DFT results

Al/Ru-terminated RuAl(110) with one Ru atom 2.1 Å below the surface replaced by H, H sits at the side of the vacancy, whose formation is included by BEEF-vdW on rescaled rev-vdW-DF2 geometries (remark: the same calculation in rev-vdW-DF2 missed its lab check on pure metals) -> substitution energy of H for Ru, H from gaseous ½ H2, Ru returned to solid Ru 1.42 eV, energy of segregation from the corresponding site 4.2 Å deep to this site (negative if favorable) -0.46 eV
low quartz (SiO2), nearest-neighbor Na_i–N_O pair, charge -1, spin 1/2, about C1 symmetry, nucleus: Si with 4 O at 1.66 to 1.76 Å, with the most spin by DD-PBE0 on HSE06 geometries (remark: this charge is never the stable one; the isotropic part lacks core polarization) -> Fermi-contact hyperfine coupling a for silicon-29 -842 MHz, anisotropic ²⁹Si hyperfine constant b (A∥ = a + 2b) -39.5 MHz
hydroxylated (0001) slab of wurtzite ZnO (bridging OH: 5.6 nm⁻²), surface Zn atom (bonded to 4 O; 1.3 Å below the adsorbate-free surface's top heavy atom; one of 2 alike) beside the adsorbed product of the step O-H* + InCp → O-In* + CpH, coverage 0.92 per nm² by r²SCAN ΔSCF on r²SCAN+rVV10 geometries (remark: its lab check passed, but had no case like this; the slab has an unscreened polarization field; the product may have lower forms) -> Zn 2p3/2 XPS shift due to final-state effects, measured from the substrate's own peak 0.05 eV
Co(tmeda)(C2H4)Cl adsorbed on Co(0001), tmeda: tetramethylethylenediamine by r²SCAN+rVV10//rev-vdW-DF2 (remark: the same calculation in rev-vdW-DF2 missed its lab check; a bond is so stretched that an adsorbate may be little more than its pieces; its magnetic state may differ from rev-vdW-DF2's; some starts fell apart, so it may be short-lived) -> E_f [Co(s)/CH4(g)/NH3(g)/HCl(g)/H2(g) references] 5.49 eV
the aqueous equilibrium [Zr(OH)4(H2O)2] + C9H7NO ⇌ [Zr(C9H6NO)(OH)3(H2O)] + 2 H2O, ligand, in any protonation state: 8-hydroxyquinolinate by ωB97M-V/C-PCM//B3LYP-D4 with no outer waters (remark: not checked against measurements, and ωB97M-V/SMD's mean absolute error on binding constants is 9.3 log units) -> log10(Keq) at T = 25 °C 7.7
amorphous InGaZnO4 of low density (4.75 g/cm³), O vacancy with one H 3.1 Å away (charge 0; as H on metal; the missing O was bonded to 1 In, 1 Ga and 1 Zn; the metals nearest to the vacant site are In at 1.7 Å, Zn at 2.2 Å, Zn at 3.2 Å, In at 3.4 Å and Ga at 3.4 Å) by LAK on r²SCAN geometries (remark: not checked against measurements; a learned potential made the glass; this form is never the stable one in HSE06) -> standard deviation of the complete electron paramagnetic resonance line shape from hyperfine coupling to indium, gallium and hydrogen nuclei 579.0 mT, standard deviation of the full EPR spectrum due to In, Ga and H hyperfine splittings excluding the largest-contributing nucleus 12.3 mT, spin participation ratio (as a fraction of a cell of about 170 atoms) 0.026
hydroxylated monoclinic HfO2(001), with 7.6 bridging OH per nm², then modified (added HCl: 5.7 per nm²), recoil ejection of H2O from the surface, kick along the outward normal to the group H2O as a whole, which has 1 O-Hf bond to the surface and whose O lies 1.14 Å below the highest atom, 1.06 nm² cell at 0 K, one trajectory after a recoil of 1.915 eV by r²SCAN molecular dynamics (remark: may be off, as the trajectory didn't conserve energy well) -> H2O restoring force (t = 11.8 fs) 1.22 eV/Å, H2O restoring force (t = 26.8 fs) 0.81 eV/Å, H2O restoring force (t = 43.3 fs) 0.43 eV/Å, H2O restoring force (t = 64.3 fs) 0.30 eV/Å, H2O restoring force (t = 89.8 fs) 0.22 eV/Å
4-atom zinc cluster on the (111) surface of copper, lowest form found, unreacted with the surface by r²SCAN+rVV10 (remark: this method missed its lab check; a larger cell may hold a lower, longer shape) -> energy gain per atom on clustering of isolated adatoms (positive if clustering is favourable) 0.06 eV, dissociation energy for loss of one atom as an isolated adatom -0.01 eV, excess energy per atom relative to the bulk metal 0.10 eV, cohesive energy per atom of the adsorbed cluster, including its bonding to the surface, vs. free atoms (positive = bound) 1.59 eV, fragmentation energy into adsorbed clusters of 2 and 2 atoms 0.28 eV
CuAu-I ordered In0.5Ga0.5As in P-4m2, nearest-neighbor H_i–S_As pair, In and Ga in alternate (001) planes (the real alloy is mostly random), charge 0, atom: In with 1 S at 2.57 Å and 3 As at 2.61 to 2.63 Å, 2.6 Å from the defect by PBEsol ΔSCF on r²SCAN geometries (remark: such values missed their lab check, which had only other elements; one k-point can split like atoms by about 0.3 eV) -> In 3d binding energy shift with respect to the pristine bulk 0.24 eV
homogeneous gas reaction in which Pt(CH3)2(CO) oxidatively adds SiH2Cl2 to afford Pt(SiH2Cl)(CH3)2Cl(CO) by transition-state theory with Eckart tunneling on ωB97M-V//ωB97X-D3(BJ) (remark: this method missed its lab check on rates; overstated, as the saddle lies below the reactants; may be far slower at low pressure) -> log₁₀ reaction probability per collision (100 °C, high-pressure limit) -4.0, log₁₀ reaction probability per collision (200 °C, high-pressure limit) -4.5, log₁₀ reaction probability per collision (300 °C, high-pressure limit) -4.7, log₁₀ reaction probability per collision (400 °C, high-pressure limit) -4.9
Ni, V_Ni-mediated Nb_Ni diffusion, path: the lowest for long-range travel by GGA-PBEsol (remark: the same calculation in RPBE missed its lab check) -> pressure derivative of the migration barrier, dE_m/dP 1.9 Å3, biaxial strain sensitivity of the activation energy for migration, (111) plane, tension positive, signed minimum over orientations -51 meV/%, highest slope of migration energy vs. tensile biaxial strain in the (111) plane among hop orientations -25 meV/%, lowest (signed) strain coefficient of the migration energy among orientations, under uniaxial tension along [100] -94 meV/%, largest (most positive) strain coefficient of the migration energy among orientations, under uniaxial tension along [100] 54 meV/%
cubic ZnS:Br (F-43m) with Br_S on 3.12% of S sites, 8.0×10²⁰ cm⁻³, periodic array of neutral dopants, at the undoped r2SCAN lattice, no spin-orbit coupling by r²SCAN (remark: not checked against measurements; the sampled k-points may miss some valleys) -> Fermi level relative to the conduction band minimum of the undoped host at the same electron concentration with a jellium background 1.013 eV
aqueous [NiCl(H2O)5]²⁺ ion, octahedral, doublet by B3LYP-D4/C-PCM with no outer waters (remark: spin-contaminated) -> Ni–Cl bond distance 2.181 angstrom, length of the shortest Ni–OH₂ bond 1.943 angstrom, longest Ni–O(H2O) bond 2.040 angstrom
gas-phase ion-pair formation e⁻ + SiCl2(SMe) → SiCl2⁻ + SMe⁺ (rearranged) + e⁻ by PBE0-D3(BJ)//ωB97X-D3(BJ) (remark: not checked against measurements) -> 0 K thermochemical limit for the reaction 8.78 eV
Si2N2O in Cmc21, nearest-neighbor O_N–N_O pair, charge +1, spin 1/2, about C1 symmetry by HSE -> combined contribution of all nitrogen atoms to the net spin magnetisation 0.98 electrons, combined contribution of all oxygen atoms to the net spin magnetisation 0.01 electrons, combined contribution of all silicon atoms to the net spin magnetisation 0.01 electrons
vitreous LaAlO3, reaction Al-O + NH3 → Al-NH2 + H-O of one molecule with one Al-O bond, at one 1.81 Å bond picked as typical, with the attacked Al bonded to 4 O, and the leaving O to 2 Al and 2 La at angles of 94°, 97° and 158° to the bond by PBE0-D3(BJ) on r²SCAN+rVV10 geometries (remark: not checked against measurements; a learned potential made the glass; other bonds change too; the search is unsure in glasses with a metal) -> energy of the pre-reaction complex relative to the gas-phase molecule and the bare glass 0.28 eV